Simulation summary

Calculations on Cd3Si8C8 (P3m1) with r²SCAN yield a volume of 12.1 Å³/atom. With r²SCAN, we obtain for Y3TcRu2 (P-3m1) a net magnetic moment of 0.14 μB/atom. Calculations on RbTaMoO6 (P1) with r²SCAN yield a volume of 15.6 Å³/atom. With r²SCAN+rVV10, for the best-conducting or the mean polarisation, we obtain for SrCaInN (Pmmn) (remark: above a zero of ε1 at 0.39 eV that is too damped to count) an energy of the lowest plasmon for the best-conducting or the mean polarisation of 10.73 eV.